First-principles data

| formula | symmetry | system | functional | remark | result |
|---|---|---|---|---|---|
| tetragonal Fe2CoO3 | I4/mmm, no. 139 | (001)-oriented surface, t_film = 12.6 Å | DFT (PBE) | - | mean density of states in a window of roughly ±0.2 eV centred on E_F 0.577 states/eV per atom; spin polarization near E_F -98.95 %; max. atomic spin moment m_s 3.677 Bohr magnetons |
| monoclinic ZrTiTe4 | P2/m, no. 10 | - | PBE+D3(BJ) | - | mean density of states in a window of roughly ±0.2 eV centred on E_F 0.381 states/eV per atom |
| SnCuO2 | P4mm | sheet, 2 layers | PBE+D3(BJ) | doubtful | mean density of states in a window of roughly ±0.2 eV centred on E_F 0.305 states/eV per atom |
| trigonal TaW2 | P-3m1, no. 164 | - | revPBE | - | mean density of states in a window of roughly ±0.2 eV centred on E_F 0.454 states/eV per atom |
| monoclinic HfTiSi2 | P21/m, no. 11 | (010)-oriented surface, t_film = 7.4 Å | DFT-LDA | - | mean density of states in a window of roughly ±0.2 eV centred on E_F 0.591 states/eV per atom |
| monoclinic MnReGe2 | P21, no. 4 | (001)-oriented surface, t_film = 9.6 Å | DFT (PBEsol) | - | mean density of states in a window of roughly ±0.2 eV centred on E_F 0.652 states/eV per atom; spin polarization near E_F -4.80 %; max. atomic spin moment m_s 2.622 Bohr magnetons |
| cubic V2WTi | Fm-3m, no. 225 | (110)-oriented surface, t_film = 8.7 Å | DFT (PBE) | - | mean density of states in a window of roughly ±0.2 eV centred on E_F 1.597 states/eV per atom |
| BeGePAs | R3m | (11-20) surface, 9.4 Å film | DFT (PBEsol) | doubtful | mean density of states in a window of roughly ±0.2 eV centred on E_F 0.055 states/eV per atom |
| Li2F | P-3m1 | - | DFT-LDA | - | mean density of states in a window of roughly ±0.2 eV centred on E_F 0.140 states/eV per atom |
| tetragonal WSi2 | I4/mmm | (001) surface, 3.9 Å film | WC | - | mean density of states in a window of roughly ±0.2 eV centred on E_F 1.146 states/eV per atom |
| orthorhombic ZrTiN2 | Pmmn, no. 59 | (010)-oriented surface, t_film = 6.6 Å | DFT (PBEsol) | - | mean density of states in a window of roughly ±0.2 eV centred on E_F 0.380 states/eV per atom |
| AgSc | - | (110) slab, thickness t ≈ 7 Å | DFT (PBEsol) | - | mean density of states in a window of roughly ±0.2 eV centred on E_F 1.221 states/eV per atom |